Computed values

According to MACE-MPA-0 (machine-learned potential), Ca substituting for Pt (site 3 of 3) in tetragonal Pt3Al in P4/mbm (1 of 24 replaced) (remark: doubtful: a label or description may not fit the structure that was computed) has a substitution energy of -0.18 eV.